First-principles data

According to r2SCAN+rVV10, the band of the umbrella of CH3 bonded to Si (3 modes per cell) at the reacting site before the step O-SiMe3* + Al2Me6 → O-Al2Me5* + SiMe4 (earlier: SiMe3(NMe2) binds at O-H and loses NMe2 as HNMe2) on hydroxylated α-Al2O3(0001), with 15.3 bridging OH per nm² (1.4 nm² cell) (remark: not checked against measurements) has an IIR per cell (E ⊥ surface) of 31 km/mol.
According to CCSD(T)//ωB97X-D3(BJ), the gas-phase dissociative ionization e⁻ + MgCl(OtBu) → MgCl + OtBu⁺ (rearranged) + 2 e⁻ (remark: not checked against measurements) has a reaction threshold energy from thermochemistry at 0 K of 10.22 eV.
At the binary-encounter-Bethe (BEB) theory on G0W0 levels//ωB97X-D3(BJ) level, gaseous ZnEt(SiMe3) (name: ethyl(trimethylsilyl)zinc) (remark: not checked against measurements) shows a total ionization cross section at an incident electron energy of 10 eV of 0.433 Å², a total ionization cross section at an incident electron energy of 12 eV of 1.37 Å², a total ionization cross section at an incident electron energy of 15 eV of 3.90 Å², a total ionization cross section at an incident electron energy of 20 eV of 9.23 Å², a total ionization cross section at an incident electron energy of 30 eV of 16.5 Å² and a total ionization cross section at an incident electron energy of 50 eV of 22.0 Å².
At the DFT-r2SCAN level, a Ga atom (bonded to 4 O; 3.90 Å from the defect) at an O vacancy with one H 3.0 Å away (charge -1; as H on metal; the missing O was bonded to 3 Ga; the metals nearest to the vacant site are Ga at 1.0 Å, Ga at 1.8 Å, Ga at 2.5 Å, Ga at 3.0 Å and Ga at 3.2 Å) in amorphous Ga2O3 (remark: such values missed their lab check; a learned potential made the glass; metals trap two of the electrons; includes a lasting rearrangement of the glass; the sign means little, as η is near 1) shows a ⁷¹Ga quadrupole coupling constant (C_Q) of -12.0 MHz and a quadrupole asymmetry parameter η of 0.96.
At the r2SCAN on HSE06 geometries level, Al on Zr's site next to N on O's site in monoclinic ZrO2 (space group P21/c) (charge +1, spin 1/2, on the O site with 3 Zr at a mean 2.09 Å, about C1 symmetry, nucleus: O with 3 Zr at 2.11 to 2.23 Å and 1 Al at 2.41 Å, 2.7 Å from the atom with the most spin) (remark: this charge is never the stable one) shows a ¹⁷O quadrupole coupling constant of -0.32 MHz and an integrated spin magnetization in the atom's Voronoi volume of 0.024 electrons.
According to rev-vdW-DF2, the surface reaction NbBr5* → NbBr4* + Br* on silicon-terminated NbSi2(10-12) precovered with 3.3 N(CH3)2/nm² (supercell area of 1.53 nm²) (remark: this method missed its lab check on clean surfaces' barriers; the saddle has no imaginary mode on a rigid slab; the search may have missed a lower arrangement of the layer) has a saddle-point energy with respect to the gaseous reactant of -2.38 eV and a transition-state energy relative to that on the clean surface, both referenced to the gas phase of 0.38 eV.
According to PW6B95-D3(BJ)//ωB97X-D3(BJ), the protonolysis reaction MoBr4 + CH3CH(CH3)OH → Mo(CH3CH(CH3)O)Br3 + HBr in the gas phase (remark: the same calculation in ωB97M-V missed its lab check on activation energies; the saddle lies below the separated products) has an activation enthalpy at 298 K relative to the separated reactants on the triplet surface of 3.9 kJ mol⁻¹.
According to DFT-r2SCAN, Ru (space group No. 194) (under (0001)[2-1-10] shear, all other stress components relaxed) has a ΔV/V0 at shear strain γ = 1.4% of 0.0 %, a ΔV/V0 at shear strain γ = 3.5% of 0.1 % and a ΔV/V0 at shear strain γ = 7% of 0.3 %.
According to DFT-r2SCAN, polar Pca2₁ Hf0.5Zr0.5O2 containing Er on 6.25% of cation sites together with compensating O-site vacancies on 1.56% of O sites ((111) film, +2% biaxial strain, Hf15Zr15Er2O63 SQS cell, homogeneous polarization switching with polar and spacer layers interchanged) (remark: not checked against measurements) has a polarization switching barrier of 26.9 meV per formula unit, an energy of the switched state relative to the initial state, with the dopant sites unchanged of 6.4 meV per formula unit and a Ps = ΔP/2 along the c axis of 40.8 μC/cm².
At the HSE06-D3(BJ)//r2SCAN+rVV10 level, the reaction H2(g) + Cl* → H* + HCl(g) (exchange with a surface group; the molecule's H atom bonds to the surface group's Cl atom, and the rest of the molecule stays on the surface) at a surface In atom on otherwise clean InSb(110) surface (neighbouring Sb capped by H, 1.80 nm² simulation cell) (remark: not checked against measurements) shows an adsorption energy before reaction (negative if bound) of -0.12 eV, a net reaction energy including product desorption, from separated reactants to separated products of 1.28 eV, an energy change from separated reactants to products still adsorbed on the surface of 0.74 eV and a desorption energy E_des (gaseous product) of 0.54 eV.
According to optB86b-vdW, a bilayer of PtSSe (S-Pt-Se from the bottom) on SnS2 in AbC CaB stacking (stacking written from the bottom layer up, anion sites capitalized, lattice mismatch fully accommodated by strain) (remark: not checked against measurements; sensitive to the choice of valence shells) has an E − E(AbC AbC) of 105.20 meV per unit cell and an interlayer distance between facing atomic planes of 3.613 Å.
At the DFT-HSE06 level, substitutional magnesium on the aluminum site next to substitutional zirconium on the aluminum site in wurtzite AlN (charge +1, spin 1/2, about Cs symmetry, nucleus: Al with 4 N at 1.87 to 1.91 Å, 1.91 Å from the atom with the most spin) (remark: the isotropic part lacks core polarization) shows an isotropic hyperfine parameter a for ²⁷Al of -26.3 MHz and a ²⁷Al anisotropic hyperfine constant b (A∥ = a + 2b) of 1.03 MHz.
According to r2SCAN+rVV10, the band of the bend of GeH bonded to Ge and two Si (2 modes per cell) at the reacting site after the step Si2H6(g) → Si2H5* + H* (at two bonded surface atoms (bare Ge and bare Ge)) on Si(110) surface with all other sites capped by H (1.3 nm² surface cell) (remark: not checked against measurements; the product may have lower forms) has an IIR per cell (E ⊥ surface) of 1.0 km/mol.
At the rev-vdW-DF2 level, the CH3C(CH2)NCHCH adsorbate on a Ni/Si-terminated NiSi(010) slab (bulk axes b < a < c) (remark: this method missed its lab check) shows a formation energy relative to CH4(g), NH3(g) and H2(g) of 3.79 eV.
At the LC-ωPBE-D3(BJ)/SMD//B3LYP-D4 level, reaction of In(OH)2(H2O)-OZn(OH)(H2O)2 with H3PO4 in water breaking the In-O bond (cluster model of an In, Ga, Zn or Sn oxide such as IGZO or ITO) (pathway with the entering group first bound to the metal, at 1 M etchant with 3 more explicit waters) (remark: this method missed its lab check; includes the metal's uptake of water; the metal may hold too few waters; forms with a further bridge, which can be much lower, were left out) shows a free energy of the pre-reaction complex with respect to the isolated reactants at 25 °C of -64.4 kJ mol⁻¹, a free energy of the In–O bond-forming transition state TS1 relative to the isolated reactants at 25 °C of -44.9 kJ mol⁻¹, a G(intermediate) − G(separated reactants) at 25 °C (bond intact, new non-aqua ligand on the metal) of -82.1 kJ mol⁻¹, a ΔG‡ of the second TS (In–O scission with H transfer, 25 °C) measured from the separated reactants of -50.5 kJ mol⁻¹ and a Gibbs free energy change from the separated reactants to the product complex at 25 °C of -64.9 kJ mol⁻¹.
According to r2SCAN molecular dynamics, the recoil ejection of Hf from the surface of reconstructed clean monoclinic HfO2(001) in which each replaced O then gave way to 2 Br, at 0.9 per nm² (kick along the outward normal to the Hf atom, which has 5 Hf-O and 1 Hf-Br bonds to the surface and lies 1.92 Å below the highest atom, 1.06 nm² cell at 0 K, one trajectory after a recoil of 14.96 eV, the departing fragment being the kicked atoms with any ligands that hung on them, less any that have broken away) (remark: may be off, as the trajectory didn't conserve energy well) has a force opposing the fragment's departure at 132.54 fs of -0.23 eV/Å, a force opposing the fragment's departure at 175.61 fs of 1.35 eV/Å, a force opposing the fragment's departure at 230.59 fs of -1.13 eV/Å, a force opposing the fragment's departure at 283.27 fs of 1.67 eV/Å and a force opposing the fragment's departure at 346.27 fs of -1.76 eV/Å.
At the DFT-r2SCAN level, the F-43m ZnSe host with aluminum incorporated at 3.12% of the zinc lattice positions (6.9×10²⁰ cm⁻³) (periodic neutral impurities, r2SCAN lattice of the undoped host, spin-orbit coupling neglected) (remark: the same calculation in HSE06 missed its lab check; the sampled k-points may miss some valleys) shows an increase in the optical gap ΔEg,opt (undoped host, equal electron density in jellium) of 1.274 eV, an optical mass of the pristine host at the same free-electron density with compensating jellium of 0.390 m_0 and an unscreened Drude plasma energy with the dopants replaced by jellium at the same free-electron density of 1.56 eV.
At the DFT-HSE06 level, oxygen interstitial near the interface between orthorhombic Hf0.5Zr0.5O2(100) and amorphous SiO2 (0.1 Å into the orthorhombic Hf0.5Zr0.5O2 from interface 1, bonded to 2 Hf + 1 Zr at charge +1, bonded to 1 Hf + 1 Si + 1 Zr at charge -2) (remark: one site in one model; a metastable level; the defect moves or rebonds away from this site; this method missed its lab check) shows an E(-1/-2) − EV, with EV of amorphous SiO2 of 2.12 eV and a conduction band minimum of amorphous SiO2 minus the (-1/-2) charge transition level of 5.35 eV.
According to DD-r2SCAN, substitutional calcium on the gallium site next to substitutional cadmium on the gallium site in wurtzite GaN (space group No. 186) (total magnetic moment 1 μB for q = +1 and 0 μB for q = 0) (remark: the spin is unsure; may be a broken-symmetry spin state) has a mass-weighted atomic displacement between the relaxed +1 and 0 charge states of 1.35 amu^½ Å and a largest atom displacement on changing charge state, +1/0 of 0.07 Å.
According to PBEsol on rescaled r2SCAN geometries, Cl bound to the V vacancy in V2AlC (space group No. 194) (3-fold V-coordinated Cl, one Al transferred from the Al to the V sublattice, relative to the defect-free host, chemical potentials from gaseous Cl2 and pure V) (remark: not checked against measurements) has a solution energy without ZPE correction of 3.04 eV and an E_sol incl. r2SCAN ZPE of 3.07 eV.
According to rev-vdW-DF2, NiCl2* scission to NiCl* + Cl* over Ni-terminated δ-phase Ni2Si (100) (lattice axes b < a < c) carrying 7.6 preadsorbed CH3 per nm² (supercell area of 1.05 nm²) (remark: the saddle has no imaginary mode on a rigid slab; the layer rearranges into a higher form than its reference, and a lower one may exist; the search may have missed a lower arrangement of the layer) has a length of the breaking Ni-Cl bond in the transition state of 2.73 Å, a q_Bader(ads) at the TS of -0.83 e and a ΔZPE‡ (forward) of -0.01 eV.
At the r2SCAN+rVV10//rev-vdW-DF2 level, Ti(CH3CH(CH3)O)4* → Ti(CH3CH(CH3)O)3* + CH3CH(CH3)O* over Si-terminated C54 TiSi2(111) at 7.7 preadsorbed Cl per nm² (supercell area of 1.82 nm²) (remark: the same calculation in rev-vdW-DF2 missed its lab check on clean surfaces' barriers; the surface itself rearranges; an adsorbed state may be short-lived; the layer rearranges into a higher form than its reference, and a lower one may exist; may include a further rebuilding of the surface) shows an activation barrier relative to the adsorbed reactant of 0.86 eV.
According to ωB97M-V/SMD//B3LYP-D4 with 12 explicit outer waters plus a DLPNO-CCSD(T) correction found without them, the substitution step from [Hf(OH)4(H2O)2] + C6H6O to [Hf(C6H5O)(OH)3(H2O)2] + H2O in water (ligand, in any protonation state: phenolate) (remark: not checked against measurements, and ωB97M-V/SMD's mean absolute error on binding constants is 2.5 log units) has a log Keq at 25 °C of 2.4.
According to binary-encounter-Bethe (BEB) theory on G0W0 levels//ωB97X-D3(BJ), gaseous Ta(NtBu)Br3 (name: tribromo(tert-butylimido)tantalum) (remark: not checked against measurements) has a total ionization cross section at an incident electron energy of 10 eV of 0.0686 Å², a total ionization cross section at an incident electron energy of 12 eV of 1.12 Å², a total ionization cross section at an incident electron energy of 15 eV of 5.46 Å², a total ionization cross section at an incident electron energy of 20 eV of 13.0 Å², a total ionization cross section at an incident electron energy of 30 eV of 22.8 Å² and a total ionization cross section at an incident electron energy of 50 eV of 29.8 Å².
At the DFT-r2SCAN level, an O atom (bonded to 2 In and 2 Zn; 2.60 Å from the defect) at an O vacancy holding one H (charge +1; as H on metal; the missing O was bonded to 3 In and 1 Zn; nearest metals In at 1.8 Å, In at 2.0 Å, Zn at 2.2 Å, In at 2.4 Å and In at 3.4 Å) in amorphous In-Zn oxide (In:Zn = 5:1) (remark: such values missed their lab check; a learned potential made the glass; includes a lasting rearrangement of the glass) shows a C_Q(¹⁷O) of -2.44 MHz and a quadrupole asymmetry parameter η of 0.20.
According to RPBE//rev-vdW-DF2, Si2Cl6* dissociation to 2 SiCl3* on Mo3Si(110) (Si-terminated) with a preadsorbed PF3 coverage of 3.0 nm⁻² (supercell area of 1.35 nm²) (remark: the layer rearranges into a higher form than its reference, and a lower one may exist; only an estimate, as no saddle converged; it binds differently on the clean surface; the clean surface's value is doubtful) has a transition-state energy relative to that on the clean surface, both referenced to the gas phase of 1.32 eV.
According to DFT-PBEsol, an SnS-type monolayer of SnGeS2 (Ge and S above, Sn and S below) (in a form with no polar shift, on the polar form's lattice) (remark: not checked against measurements) has an energy relative to the polar phase of 99.07 meV per 4-atom cell.
At the r2SCAN+rVV10 level, the ligand transfer F* + SnCl4 → Cl* + SnFCl3, which hands Cl to a top In atom (originally bonded to 3 O and 3 F) on In2O3(111) (bixbyite, Ia-3, fluorinated surface, 3.4 F/nm²) (1.78 nm² supercell) shows a change in zero-point energy from the separated reactants to the transition state of 0.04 eV and a difference in zero-point vibrational energy between the separated products and the separated reactants of 0.01 eV.
According to r2SCAN+rVV10, the reaction Zn-O + H2 → Zn-H + H-O of one molecule with one Zn-O bond in a-InGaZnO4 (in the reacted configuration of a chosen 2.06 Å Zn–O bond whose attacked Zn is bonded to 5 O and whose leaving O is bonded to 2 Zn and 2 In at 84°, 115° and 138° to it) (remark: a learned potential made the glass; other bonds change too; reducing the cations instead may be far more favourable) has a net atomic charge on the attacked Zn (Bader) of 1.15 e, a leaving O Bader charge of -1.29 e, a QTAIM charge of the molecule's attacking H atom of -0.42 e and a QTAIM charge of the transferred H atom of 0.57 e.
At the transition-state theory with Eckart tunneling on PW6B95-D3(BJ)//ωB97X-D3(BJ) level, the exchange reaction ReCl5(g) + SiH(CH3)3(g) → ReHCl4(g) + SiCl(CH3)3(g) (remark: not checked against measurements; strong spin-orbit coupling is left out) shows a log10 of the bimolecular rate constant in cm³/(molecule·s) at 100 °C (high-pressure limit) of -16.6, a log10 of the bimolecular rate constant in cm³/(molecule·s) at 200 °C (high-pressure limit) of -16.2, a log10 of the bimolecular rate constant in cm³/(molecule·s) at 300 °C (high-pressure limit) of -15.9 and a log10 of the bimolecular rate constant in cm³/(molecule·s) at 400 °C (high-pressure limit) of -15.7.
According to DFT-r2SCAN, Zn/Ti co-substituted wurtzite AlN with cation-site fractions of 16.7% Zn and 16.7% Ti (Al32Zn8Ti8N48 SQS (one configuration), (0001) film strained biaxially by +1%, homogeneous +P to -P or reverse switching through the layered hexagonal structure) (remark: not checked against measurements) has a polarization switching barrier of 269.1 meV per formula unit, an energy of the switched state relative to the initial state, with the dopant sites unchanged of -2.2 meV per formula unit and a Ps = ΔP/2 along the c axis of 123.8 μC/cm².
At the PBEsol ΔSCF on r2SCAN geometries level, a Ti atom (bonded to 1 H at 1.96 Å, 1 O at 2.04 Å, 1 C at 2.12 Å and 3 Al at 2.73 to 3.21 Å; bonded to the added H; in the electrode's outer plane) at interstitial H (0.9 Å outside the electrode's outer plane) in a stack of non-crystalline HfO2 confined between the (001) faces of two Ti3AlC electrodes (remark: atoms' shifts narrowly missed their lab check; one small model of the interface; the stack's own moments are left out) shows a defect-induced shift in the Ti 2p binding energy of the same atom of -0.04 eV, an initial-state Ti 2p binding energy shift relative to the same atom in the defect-free structure of -0.08 eV and a final-state component of the Ti 2p CLS vs. the same atom in the defect-free cell of 0.04 eV.